Relaxed structures from a DFT study of Ga on Si's site near the interface of Si3N4 on the polar faces of Al0.25Ga0.75N

They can include metastable forms and reference structures, such as a clean host or a free molecule. Learned potentials proposed many of the starting structures, and made any amorphous part.

A periodic cell (Al20Ga56H21N146Si49, net moment 1 μB), relaxed in r2SCAN:
292
Lattice="11.4786 0 0 -0.4415 11.4701 0 -0.3003 -0.2072 23.7841" pbc="T T T"
H 7.275 10.33 0.013
N 10.2 1.215 0.482
N 0.046 6.646 0.546
N 9.181 4.426 0.673
N 7 1.992 0.786
N 3.846 2.728 0.843
N 6.109 5.041 0.773
N 2.132 8.904 0.834
N 10.568 9.693 0.814
N 4.317 11.082 0.782
N 0.754 3.535 0.852
N 3.109 5.811 0.949
N 8.311 7.382 0.912
N 5.25 8.047 0.903
N 1.643 0.426 0.95
N 7.474 10.431 0.998
Ga 8.749 2.513 1.238
Ga 10.145 7.869 1.325
Al 9.253 10.977 1.307
Ga 6.546 0.287 1.419
Ga 3.371 0.903 1.427
Al 0.411 1.689 1.354
Ga 5.699 3.201 1.394
Ga 10.954 4.885 1.399
Ga 7.848 5.585 1.447
Al 4.773 6.274 1.444
Ga 1.797 7.054 1.369
Al 0.846 10.194 1.403
Ga 2.586 4.102 1.457
Ga 6.993 8.64 1.529
Ga 3.908 9.333 1.487
N 9.23 10.939 3.227
N 0.359 1.756 3.271
N 8.794 2.519 3.251
N 10.965 4.846 3.312
N 10.105 7.843 3.287
N 0.864 10.074 3.316
N 6.534 0.208 3.366
N 3.496 0.955 3.378
N 5.668 3.322 3.356
N 2.578 4.054 3.404
N 7.831 5.548 3.37
N 4.83 6.326 3.367
N 1.739 7.109 3.368
N 6.952 8.613 3.44
N 3.902 9.317 3.413
Ga 1.688 0.445 3.904
Ga 10.098 1.242 3.935
Ga 7.001 2.014 3.925
Al 3.048 5.825 3.915
Ga 10.548 9.648 3.918
Ga 3.908 2.754 3.98
Ga 0.807 3.519 3.961
Ga 9.205 4.287 3.952
Al 6.092 5.056 3.971
Ga -0.032 6.608 3.983
Ga 8.334 7.343 3.971
Al 5.222 8.074 4.003
Al 2.141 8.851 3.984
Ga 7.458 10.432 3.959
Ga 4.35 11.141 4.018
N 3.002 5.829 5.841
N 1.693 0.453 5.882
N 10.093 1.22 5.891
N 6.988 1.95 5.9
N 3.898 2.746 5.924
N 0.774 3.535 5.92
N 9.252 4.291 5.906
N 6.108 5.034 5.858
N -0.033 6.545 5.935
N 8.334 7.35 5.909
N 5.196 8.115 5.882
N 2.167 8.838 5.885
N 10.532 9.641 5.871
N 7.421 10.445 5.913
N 4.374 11.119 5.97
Al 6.549 0.204 6.523
Ga 3.461 0.954 6.538
Ga 0.381 1.728 6.543
Ga 8.758 2.491 6.512
Ga 5.671 3.25 6.531
Ga 2.569 4.04 6.519
Al 10.982 4.79 6.523
Ga 7.872 5.548 6.497
Ga 4.773 6.308 6.514
Al 1.722 7.076 6.473
Ga 10.113 7.86 6.52
Ga 6.976 8.633 6.497
Al 3.9 9.354 6.501
Ga 0.832 10.131 6.522
Ga 9.206 10.906 6.53
N 6.536 0.202 8.429
N 10.989 4.768 8.426
N 7.822 5.537 8.435
N 1.724 7.058 8.358
N 6.941 8.609 8.443
N 3.933 9.312 8.386
N 3.432 0.985 8.496
N 0.406 1.679 8.526
N 8.751 2.488 8.46
N 5.629 3.268 8.492
N 2.602 3.982 8.489
N 4.819 6.295 8.476
N 10.104 7.886 8.461
N 0.847 10.164 8.491
N 9.201 10.9 8.485
Ga 9.193 4.297 9.036
Ga -0.037 6.585 9.024
Ga 8.311 7.345 9.008
Al 5.217 8.069 9.026
Ga 4.31 11.113 9.047
Al 1.732 0.43 9.104
Ga 10.07 1.216 9.096
Ga 6.974 1.981 9.1
Al 3.897 2.735 9.095
Ga 0.834 3.493 9.13
Al 6.1 5.016 9.055
Ga 3.014 5.79 9.097
Ga 2.167 8.819 9.054
Ga 7.416 10.389 9.081
Ga 10.552 9.671 9.155
N 6.117 4.981 10.949
N -0.016 6.615 10.948
N 8.336 7.37 10.915
N 5.199 8.06 10.914
N 1.707 0.423 11.011
N 3.896 2.733 10.993
N 9.187 4.295 10.962
N 2.205 8.741 10.992
N 7.411 10.391 11.049
N 4.257 11.024 10.986
N 10.054 1.272 11.07
N 7.035 1.959 11.077
N 2.945 5.795 11.051
N 0.793 3.423 11.18
N 10.551 9.733 11.159
Al 0.357 1.606 11.521
Ga 10.959 4.847 11.54
Ga 6.445 0.148 11.607
Al 8.772 2.57 11.603
Ga 5.657 3.207 11.643
Ga 7.847 5.614 11.579
Ga 4.766 6.247 11.568
Ga 10.093 7.882 11.59
Ga 6.964 8.571 11.566
Al 3.914 9.245 11.605
Ga 3.48 0.933 11.684
Al 1.671 7.056 11.684
Ga 0.978 10.048 11.719
Ga 9.112 10.987 11.743
Ga 2.593 4.008 11.796
H 0.22 0.807 13.145
H 3.692 1.118 13.286
N 6.008 -0.033 13.427
N 8.934 2.958 13.414
N 10.789 5.236 13.453
N 8.064 5.796 13.482
N 4.954 6.085 13.472
N 1.377 7.257 13.549
N 9.977 7.853 13.485
N 6.943 8.27 13.452
N 4.039 8.711 13.553
N 1.635 9.977 13.578
N 5.504 3.109 13.705
N 2.901 4.191 13.674
N 8.949 0.021 13.821
H -0.025 4.575 13.895
Si 9.134 4.602 13.934
H 4.301 9.651 13.904
H 6.468 3.33 13.975
Si 8.382 7.44 14.009
Si 5.446 7.605 14.049
Si -0.213 6.889 14.112
Si 4.501 4.609 14.2
H 0.304 2.654 14.302
Si 2.324 8.52 14.304
Ga 0.459 11.14 14.286
H 9.206 10.983 14.399
Si 5.442 1.282 14.468
Si 6.88 11.187 14.488
Si 8.72 1.75 14.601
N 0.459 3.392 14.98
N 7.141 1.386 15.132
Si 2.136 3.783 15.146
N 1.256 1.048 15.548
N 9.16 4.409 15.606
N 10.63 10.735 15.624
N 3.237 2.519 15.746
N 8.481 7.896 15.713
N 4.59 0.36 15.823
N 5.655 7.645 15.76
N 6.58 10.169 15.793
N 9.92 1.901 15.855
N 4.629 4.69 15.923
N -0.363 6.821 15.857
Si 10.53 3.504 16.047
N 2.735 8.218 16.021
N 1.933 5.207 16.221
H 9.039 5.233 16.18
Si 11.138 0.858 16.32
Si 7.024 8.581 16.299
Si 2.844 0.886 16.352
Si 9.872 7.682 16.738
Si 4.316 7.934 16.741
Si 4.413 3.201 16.831
Si 5.279 10.84 16.805
H 6.362 2.038 16.913
Si 3.431 5.339 17.038
Si 0.507 5.763 16.993
N 1.627 10.548 16.96
Si -0.058 10.322 17.135
N 11.05 4.226 17.474
Si 2.587 9.327 17.503
N 4.337 9.533 17.475
N 5.639 2.314 17.583
H 6.835 6.088 17.677
N 10.56 8.992 17.745
N 2.573 1.387 17.949
N 9.428 6.523 17.923
N 4.02 6.673 17.91
N 6.885 0.119 18.041
N -0.152 0.37 17.955
N 7.126 8.765 18.009
N 3.461 3.984 18.059
N 0.643 6.731 18.438
H 2.176 0.646 18.5
H 8.71 2.162 18.629
Si 7.963 6.044 18.623
Si 7.402 10.354 18.739
Si 2.634 2.783 18.874
Si 10.063 3.901 18.933
Si 5.942 1.272 19.004
N 9.63 2.223 19.056
N 8.362 4.467 19.164
Si 10.594 6.544 19.21
N 2.125 8.865 19.205
Si 10.35 0.693 19.348
Si 10.196 9.333 19.439
N 9 10.655 19.369
Si 6.509 8.131 19.565
Si 4.27 6.283 19.65
N 4.98 -0.024 19.821
Si 1.631 7.279 19.786
N 1.242 3.052 19.872
N 10.92 5.013 19.942
N 5.427 4.925 20.007
N 3.75 2.368 20.088
N 2.576 5.866 20.145
N 7.524 6.882 20.096
N 9.926 7.818 20.132
N 4.899 7.922 20.103
N 6.4 2.508 20.206
N 6.64 9.761 20.171
Si 7.11 4.088 20.265
N 2.156 0.33 20.443
Si 1.109 4.683 20.494
N 0.005 9.905 20.468
Si 1.742 10.074 20.461
Si 4.905 3.399 20.627
Si 3.788 0.784 20.683
Si 4.795 9.75 20.657
Si 1.126 1.607 20.956
H -0.374 10.684 21.017
N 10.991 0.931 21.053
Si 8.727 7.415 21.299
N 0.714 7.382 21.413
H 0.174 8.247 21.358
N 3.165 9.879 21.546
Si 7.28 10.11 21.765
N 8.371 0.307 22.01
N 7.366 4.345 22.016
N 0.775 4.855 22.205
N 9.56 6.066 22.212
N 8.234 8.773 22.173
H 7.558 0.851 22.321
N 4.546 3.67 22.292
N 5.553 10.159 22.264
N 4.104 0.957 22.36
Si 9.809 1.276 22.393
N 1.681 2.319 22.429
N 10.12 3.058 22.388
H 5.503 6.165 22.401
Si -0.156 6.27 22.505
Si 8.971 4.434 22.677
Si 5.794 4.774 22.802
Si 4.073 10.835 22.817
Si 3.446 2.436 22.903
Si 0.379 3.372 22.913
H 1.908 8.674 23.596
H 10.206 9.458 23.574
H 7.958 7.323 23.682
H 4.977 7.894 23.666

A periodic cell (Al20Ga56H21N146Si49, charge +1), relaxed in r2SCAN:
292
Lattice="11.4786 0 0 -0.4415 11.4701 0 -0.3003 -0.2072 23.7841" pbc="T T T"
H 7.277 10.313 0.018
N 10.203 1.2 0.48
N 0.047 6.63 0.543
N 9.179 4.406 0.681
N 6.998 1.978 0.777
N 3.842 2.716 0.837
N 0.755 3.521 0.844
N 6.099 5.026 0.768
N 2.134 8.896 0.831
N 10.569 9.68 0.812
N 4.312 11.079 0.781
N 1.644 0.418 0.949
N 8.309 7.368 0.917
N 5.251 8.04 0.902
N 3.106 5.802 0.955
N 7.475 10.42 1.002
Ga 8.746 2.497 1.248
Ga 10.143 7.858 1.329
Al 9.255 10.964 1.311
Ga 6.547 0.276 1.424
Ga 3.373 0.894 1.439
Al 0.407 1.681 1.358
Ga 5.699 3.187 1.399
Ga 10.954 4.87 1.403
Ga 7.844 5.571 1.449
Al 4.779 6.269 1.447
Ga 1.791 7.052 1.375
Al 0.845 10.181 1.406
Ga 2.582 4.086 1.46
Ga 6.994 8.63 1.539
Ga 3.91 9.327 1.491
N 9.235 10.932 3.226
N 0.366 1.749 3.269
N 8.797 2.51 3.251
N 10.971 4.839 3.311
N 10.11 7.837 3.286
N 0.869 10.072 3.314
N 6.536 0.203 3.368
N 3.498 0.95 3.381
N 5.671 3.315 3.354
N 2.584 4.052 3.401
N 7.833 5.541 3.368
N 4.831 6.321 3.365
N 1.744 7.105 3.365
N 6.956 8.607 3.445
N 3.906 9.314 3.414
Ga 1.692 0.44 3.918
Ga 10.103 1.235 3.938
Ga 7.006 2.008 3.933
Al 3.051 5.822 3.924
Ga 10.553 9.644 3.923
Ga 3.913 2.749 3.986
Ga 0.811 3.513 3.964
Ga 9.208 4.28 3.952
Al 6.096 5.05 3.972
Ga -0.028 6.603 3.986
Ga 8.34 7.337 3.973
Al 5.225 8.072 4.007
Al 2.146 8.851 3.989
Ga 7.463 10.428 3.965
Ga 4.354 11.138 4.027
N 3.009 5.832 5.844
N 1.702 0.453 5.887
N 10.104 1.22 5.889
N 6.996 1.95 5.902
N 3.905 2.743 5.926
N 0.784 3.536 5.917
N 9.26 4.29 5.901
N 6.115 5.033 5.857
N -0.023 6.548 5.934
N 8.344 7.35 5.908
N 5.203 8.117 5.885
N 2.174 8.841 5.889
N 10.543 9.643 5.873
N 7.431 10.447 5.915
N 4.379 11.121 5.977
Al 6.557 0.204 6.527
Ga 8.77 2.49 6.513
Ga 5.678 3.25 6.533
Ga 2.578 4.04 6.519
Al 10.99 4.792 6.518
Ga 7.882 5.548 6.495
Ga 4.784 6.31 6.512
Al 1.73 7.081 6.478
Ga 10.122 7.864 6.521
Ga 6.987 8.634 6.497
Al 3.906 9.356 6.509
Ga 0.839 10.135 6.535
Ga 9.218 10.909 6.535
Ga 3.464 0.954 6.553
Ga 0.391 1.729 6.551
N 6.547 0.204 8.432
N 10.999 4.777 8.416
N 7.836 5.542 8.432
N 1.736 7.069 8.364
N 6.958 8.615 8.442
N 3.942 9.316 8.395
N 3.435 0.989 8.515
N 0.423 1.69 8.522
N 8.766 2.49 8.457
N 5.64 3.271 8.494
N 2.62 3.991 8.483
N 4.837 6.301 8.473
N 10.117 7.896 8.463
N 0.858 10.177 8.507
N 9.22 10.907 8.488
Ga 9.207 4.3 9.028
Al 6.117 5.02 9.046
Ga -0.03 6.59 9.015
Ga 8.326 7.349 9.007
Al 5.237 8.077 9.018
Al 1.728 0.443 9.142
Ga 10.096 1.225 9.109
Ga 6.991 1.984 9.091
Al 3.907 2.741 9.097
Ga 0.848 3.504 9.125
Ga 3.033 5.798 9.08
Ga 2.173 8.833 9.067
Ga 7.438 10.397 9.078
Ga 4.319 11.12 9.052
Ga 10.566 9.68 9.165
N 6.139 4.987 10.944
N -0.008 6.628 10.942
N 8.356 7.373 10.918
N 5.228 8.068 10.907
N 3.908 2.746 11.005
N 9.202 4.301 10.955
N 2.98 5.816 11.038
N 2.207 8.762 11.015
N 7.44 10.4 11.045
N 4.27 11.03 10.996
N 1.699 0.441 11.063
N 10.079 1.288 11.063
N 7.047 1.965 11.069
N 0.825 3.48 11.135
N 10.565 9.741 11.182
Ga 10.973 4.856 11.521
Ga 4.798 6.259 11.548
Ga 6.469 0.15 11.585
Al 0.367 1.686 11.643
Al 8.792 2.57 11.588
Ga 5.678 3.216 11.62
Ga 7.871 5.615 11.574
Al 1.682 7.053 11.643
Ga 10.11 7.892 11.588
Ga 6.995 8.585 11.557
Al 3.935 9.245 11.582
Ga 3.482 0.941 11.695
Ga 2.61 4.036 11.765
Ga 0.969 10.083 11.762
Ga 9.14 11.014 11.751
H 0.288 1.474 13.234
H 3.719 1.109 13.286
N 6.076 -0.016 13.418
N 8.929 2.953 13.4
N 10.794 5.208 13.449
N 8.079 5.788 13.491
N 5.02 6.088 13.457
N 1.415 7.135 13.543
N 10.013 7.826 13.492
N 6.993 8.283 13.452
N 4.101 8.658 13.539
N 1.672 9.77 13.603
N 5.555 3.124 13.73
N 2.946 4.276 13.675
N 9.009 0.007 13.812
H 6.531 3.361 13.947
H -0.022 4.536 13.87
Si 9.141 4.578 13.934
H 4.304 9.602 13.914
Si 8.412 7.428 14.009
Si 5.515 7.601 14.044
Si -0.209 6.839 14.121
Si 4.57 4.639 14.218
H 0.415 2.658 14.308
Si 2.431 8.342 14.273
Si 5.574 1.318 14.433
H 9.295 10.987 14.396
Si 6.945 11.177 14.481
Si 8.806 1.728 14.578
Ga 0.821 10.598 14.923
N 0.516 3.41 15.001
N 7.222 1.379 15.14
Si 2.14 3.905 15.142
N 1.419 0.935 15.453
N 9.188 4.37 15.606
N 10.523 10.684 15.638
N 3.32 2.731 15.727
N 8.479 7.875 15.717
N 4.622 0.458 15.772
N 10.032 1.876 15.808
N 5.693 7.643 15.761
N 6.573 10.173 15.787
N 4.7 4.809 15.949
N -0.369 6.81 15.875
Si 10.578 3.485 16.041
N 2.807 8.096 15.987
Si -0.196 0.823 16.205
Si 2.974 1.148 16.177
H 9.037 5.179 16.194
N 1.946 5.263 16.254
Si 7.039 8.59 16.298
Si 4.367 7.932 16.746
Si 9.825 7.621 16.761
N 1.326 10.147 16.839
Si 5.266 10.867 16.78
H 6.41 2.054 16.922
Si 4.524 3.328 16.851
Si 0.492 5.762 17.019
Si 3.442 5.389 17.064
Si -0.325 10.242 17.191
N 4.254 9.573 17.396
N 11.067 4.217 17.48
Si 2.509 9.208 17.475
N 5.678 2.342 17.579
H 6.823 6.061 17.69
N 2.61 1.341 17.837
N 10.354 8.927 17.82
N -0.142 0.359 17.931
N 9.413 6.46 17.948
N 4.048 6.703 17.946
N 6.855 0.119 18.034
N 7.094 8.769 18.012
N 3.483 3.999 18.059
H 1.931 0.665 18.168
N 0.62 6.744 18.457
H 8.714 2.155 18.595
Si 7.941 6.006 18.645
Si 7.379 10.36 18.742
Si 2.667 2.735 18.823
Si 10.061 3.89 18.925
Si 5.92 1.269 19.017
N 9.63 2.217 19.032
N 8.361 4.443 19.194
Si 10.578 6.523 19.236
N 2.129 8.841 19.215
Si 10.351 0.694 19.322
N 8.978 10.67 19.383
Si 10.124 9.307 19.509
Si 6.508 8.13 19.575
Si 4.279 6.28 19.678
N 4.982 -0.06 19.819
N 1.29 3.027 19.84
Si 1.62 7.268 19.809
N 10.937 4.986 19.942
N 3.811 2.312 20.001
N 5.43 4.908 20.011
N 2.574 5.855 20.14
N 7.511 6.871 20.104
N 4.9 7.921 20.125
N 6.407 2.485 20.219
N 9.906 7.778 20.186
N 6.64 9.757 20.179
Si 7.118 4.055 20.292
N 2.147 0.318 20.383
Si 1.726 10.062 20.449
Si 1.132 4.656 20.484
N -0.018 9.885 20.478
Si 4.902 3.379 20.617
Si 3.778 0.747 20.662
Si 4.787 9.737 20.668
Si 1.127 1.589 20.928
N 10.99 0.926 21.031
H -0.38 10.693 21.003
Si 8.699 7.377 21.337
N 0.707 7.366 21.422
H 0.179 8.239 21.387
N 3.147 9.877 21.543
Si 7.267 10.1 21.777
N 8.368 0.289 22.024
N 7.355 4.324 22.031
N 0.781 4.83 22.195
N 9.552 6.03 22.221
N 8.21 8.751 22.184
N 4.084 0.945 22.338
N 4.518 3.653 22.273
N 5.538 10.15 22.267
H 7.565 0.827 22.375
Si 9.809 1.257 22.394
N 1.675 2.296 22.407
N 10.115 3.039 22.384
H 5.482 6.143 22.394
Si -0.159 6.242 22.512
Si 8.963 4.404 22.693
Si 5.776 4.754 22.802
Si 4.058 10.83 22.819
Si 3.433 2.416 22.902
Si 0.374 3.35 22.906
H 1.911 8.666 23.594
H 10.213 9.448 23.572
H 7.949 7.316 23.69
H 4.981 7.892 23.665

A periodic cell (Al20Ga56H21N146Si49, net moment 1 μB), relaxed in r2SCAN:
292
Lattice="11.4786 0 0 -0.4415 11.4701 0 -0.3003 -0.2072 23.7841" pbc="T T T"
H 7.28 10.32 0.016
N 10.195 1.206 0.482
N 0.042 6.635 0.541
N 9.173 4.413 0.68
N 6.992 1.984 0.78
N 3.835 2.72 0.837
N 0.749 3.527 0.843
N 6.096 5.032 0.771
N 2.127 8.9 0.832
N 10.563 9.685 0.813
N 4.306 11.081 0.778
N 1.636 0.42 0.941
N 3.104 5.807 0.942
N 8.305 7.374 0.916
N 5.245 8.044 0.903
N 7.47 10.426 1.002
Ga 8.741 2.503 1.244
Ga 10.141 7.861 1.326
Al 9.25 10.97 1.311
Ga 6.538 0.281 1.419
Ga 3.361 0.897 1.432
Al 0.406 1.682 1.354
Ga 5.691 3.192 1.395
Ga 10.95 4.876 1.399
Ga 7.838 5.577 1.447
Al 4.766 6.271 1.445
Ga 1.793 7.05 1.368
Al 0.841 10.19 1.404
Ga 2.58 4.1 1.454
Ga 6.988 8.635 1.535
Ga 3.903 9.331 1.488
N 9.229 10.937 3.227
N 0.359 1.754 3.268
N 8.791 2.515 3.251
N 10.965 4.844 3.309
N 10.104 7.842 3.285
N 0.863 10.074 3.315
N 6.531 0.206 3.365
N 3.493 0.954 3.378
N 5.665 3.32 3.353
N 2.578 4.054 3.4
N 7.828 5.546 3.368
N 4.828 6.327 3.366
N 1.737 7.11 3.365
N 6.95 8.612 3.443
N 3.9 9.318 3.413
Ga 1.686 0.444 3.911
Ga 10.098 1.241 3.937
Ga 6.999 2.012 3.929
Al 3.045 5.826 3.916
Ga 10.549 9.648 3.922
Ga 3.905 2.753 3.982
Ga 0.806 3.517 3.961
Ga 9.203 4.285 3.95
Al 6.09 5.055 3.97
Ga -0.032 6.607 3.983
Ga 8.334 7.342 3.971
Al 5.22 8.075 4.005
Al 2.139 8.853 3.986
Ga 7.457 10.433 3.962
Ga 4.347 11.142 4.024
N 3.004 5.835 5.84
N 1.696 0.457 5.883
N 10.098 1.224 5.889
N 6.991 1.953 5.9
N 3.899 2.747 5.923
N 0.777 3.539 5.916
N 9.255 4.294 5.9
N 6.11 5.037 5.855
N -0.03 6.551 5.932
N 8.338 7.355 5.906
N 5.197 8.122 5.883
N 2.168 8.845 5.887
N 10.537 9.647 5.873
N 7.425 10.451 5.914
N 4.374 11.125 5.974
Al 6.551 0.208 6.526
Ga 0.386 1.733 6.55
Ga 8.764 2.494 6.513
Ga 5.673 3.253 6.531
Ga 2.572 4.045 6.517
Al 10.985 4.796 6.518
Ga 7.877 5.553 6.494
Ga 4.777 6.314 6.511
Al 1.724 7.084 6.476
Ga 10.117 7.867 6.522
Ga 6.981 8.638 6.497
Al 3.9 9.36 6.508
Ga 0.834 10.139 6.535
Ga 9.213 10.912 6.536
Ga 3.458 0.958 6.55
N 6.541 0.208 8.431
N 10.994 4.78 8.415
N 7.831 5.546 8.43
N 1.729 7.073 8.36
N 6.952 8.618 8.441
N 3.935 9.32 8.392
N 3.43 0.993 8.511
N 0.418 1.692 8.521
N 8.761 2.493 8.457
N 5.635 3.275 8.49
N 2.614 3.994 8.48
N 4.831 6.305 8.47
N 10.111 7.901 8.462
N 0.852 10.181 8.505
N 9.214 10.91 8.488
Ga 9.202 4.303 9.029
Al 6.111 5.024 9.047
Ga -0.034 6.593 9.018
Ga 8.32 7.353 9.009
Al 5.229 8.08 9.021
Al 1.726 0.446 9.144
Ga 10.091 1.228 9.111
Ga 6.984 1.988 9.094
Al 3.902 2.745 9.097
Ga 0.844 3.506 9.128
Ga 3.025 5.802 9.084
Ga 2.167 8.835 9.071
Ga 7.431 10.399 9.08
Ga 4.312 11.122 9.053
Ga 10.561 9.683 9.171
N 6.133 4.991 10.94
N -0.015 6.63 10.941
N 8.35 7.377 10.917
N 5.219 8.074 10.906
N 3.905 2.749 10.998
N 9.196 4.304 10.954
N 2.969 5.82 11.034
N 2.201 8.763 11.012
N 7.433 10.402 11.044
N 4.263 11.034 10.994
N 1.7 0.447 11.061
N 10.076 1.289 11.066
N 7.042 1.968 11.069
N 0.816 3.478 11.134
N 10.56 9.746 11.182
Ga 10.969 4.859 11.523
Ga 6.462 0.152 11.589
Al 0.368 1.684 11.641
Al 8.786 2.573 11.588
Ga 5.671 3.221 11.629
Ga 7.863 5.619 11.576
Ga 4.787 6.262 11.552
Ga 10.106 7.895 11.595
Ga 6.985 8.586 11.562
Al 3.925 9.249 11.595
Ga 3.483 0.948 11.694
Al 1.675 7.057 11.661
Ga 2.603 4.04 11.777
Ga 0.971 10.085 11.779
Ga 9.133 11.014 11.752
H 0.306 1.438 13.236
H 3.775 1.142 13.294
N 6.055 -0.029 13.415
N 8.927 2.955 13.399
N 10.796 5.205 13.452
N 8.081 5.79 13.486
N 5.007 6.088 13.453
N 1.402 7.15 13.541
N 10.006 7.831 13.494
N 6.983 8.279 13.452
N 4.09 8.663 13.537
N 1.708 9.84 13.589
N 5.543 3.13 13.713
N 2.93 4.249 13.659
N 8.986 0.014 13.811
H -0.016 4.537 13.867
Si 9.141 4.582 13.931
H 4.295 9.606 13.91
H 6.513 3.363 13.955
Si 8.406 7.43 14.008
Si 5.497 7.598 14.042
Si -0.201 6.848 14.116
Si 4.536 4.637 14.199
H 0.386 2.643 14.281
Si 2.4 8.373 14.263
Si 5.517 1.31 14.418
H 9.266 10.993 14.396
Si 6.919 11.183 14.482
Si 8.771 1.735 14.576
Ga 0.769 10.613 14.872
N 0.517 3.36 15.005
N 7.187 1.385 15.126
Si 2.149 3.873 15.121
N 1.392 0.932 15.526
N 9.186 4.375 15.602
N 10.507 10.691 15.65
N 3.319 2.687 15.719
N 8.47 7.876 15.717
N 4.612 0.432 15.784
N 9.99 1.88 15.817
N 5.674 7.649 15.759
N 6.569 10.175 15.789
N 4.675 4.796 15.933
N -0.377 6.81 15.869
Si 10.571 3.482 16.037
N 2.774 8.121 15.987
Si 11.212 0.822 16.248
Si 2.991 1.129 16.232
N 1.932 5.24 16.236
H 9.048 5.186 16.189
Si 7.026 8.588 16.296
Si 4.339 7.937 16.737
Si 4.505 3.314 16.838
Si 9.823 7.626 16.756
N 1.351 10.235 16.817
Si 5.261 10.857 16.786
H 6.389 2.046 16.91
Si 3.426 5.379 17.048
Si 0.491 5.758 17.007
Si -0.308 10.252 17.192
Si 2.51 9.238 17.448
N 4.257 9.569 17.413
N 11.057 4.213 17.475
N 5.672 2.347 17.577
H 6.812 6.067 17.686
N 10.383 8.929 17.815
N -0.167 0.36 17.946
N 2.618 1.338 17.874
N 9.403 6.466 17.94
N 4.027 6.697 17.932
N 6.857 0.121 18.035
N 7.09 8.769 18.01
N 3.474 3.995 18.053
H 2.034 0.618 18.269
N 0.612 6.737 18.447
H 8.704 2.156 18.591
Si 7.931 6.014 18.64
Si 7.372 10.358 18.741
Si 2.655 2.746 18.831
Si 10.05 3.892 18.924
Si 5.923 1.276 19.01
N 9.614 2.218 19.04
N 8.346 4.446 19.184
Si 10.568 6.524 19.227
N 2.101 8.859 19.191
Si 10.332 0.694 19.34
N 8.969 10.663 19.388
Si 10.125 9.304 19.507
Si 6.494 8.128 19.571
Si 4.262 6.283 19.664
N 4.973 -0.041 19.816
N 1.264 3.032 19.835
Si 1.609 7.274 19.792
N 10.916 4.99 19.941
N 3.775 2.336 20.037
N 5.417 4.914 20.013
N 2.562 5.861 20.134
N 7.497 6.87 20.101
N 4.884 7.925 20.114
N 6.391 2.493 20.22
N 9.9 7.779 20.177
N 6.626 9.757 20.174
Si 7.102 4.066 20.285
N 2.136 0.323 20.396
Si 1.716 10.068 20.446
Si 1.11 4.663 20.477
N -0.026 9.892 20.479
Si 4.892 3.386 20.623
Si 3.769 0.759 20.665
Si 4.777 9.745 20.658
Si 1.118 1.599 20.93
N 10.979 0.931 21.038
H -0.387 10.695 21.008
Si 8.692 7.382 21.324
N 0.706 7.372 21.417
H 0.169 8.239 21.377
N 3.14 9.879 21.534
Si 7.257 10.1 21.772
N 8.36 0.292 22.023
N 7.349 4.331 22.029
N 0.769 4.837 22.19
N 9.543 6.04 22.221
N 8.202 8.753 22.179
N 4.076 0.948 22.343
N 4.52 3.658 22.283
N 5.529 10.152 22.264
H 7.554 0.832 22.359
Si 9.799 1.264 22.396
N 1.668 2.308 22.407
N 10.106 3.044 22.387
H 5.481 6.152 22.399
Si -0.165 6.251 22.503
Si 8.957 4.413 22.688
Si 5.772 4.761 22.803
Si 4.05 10.831 22.814
Si 3.427 2.423 22.9
Si 0.368 3.358 22.904
H 1.903 8.671 23.595
H 10.207 9.454 23.573
H 7.947 7.321 23.688
H 4.974 7.894 23.666
